Simulation summary

The recoil ejection of N from the surface of initially bare cubic TaN(100), then modified (N replaced by O: 5.2 per nm²) (single trajectory, N bonded to 4 Ta atoms of the slab and 2.38 Å lower than the highest atom, given 11.41 eV of kinetic energy along the outward normal, 0.77 nm² supercell, T = 0 K) was studied in r2SCAN molecular dynamics, where its displacement of N along the outward surface normal after 4.39 fs equals 0.54 Å, its displacement of N along the outward surface normal after 9.15 fs equals 1.06 Å, its displacement of N along the outward surface normal after 14.41 fs equals 1.56 Å, its displacement of N along the outward surface normal after 20.74 fs equals 2.02 Å, its displacement of N along the outward surface normal after 30.18 fs equals 2.53 Å and its displacement of N along the outward surface normal after 42.77 fs equals 3.06 Å.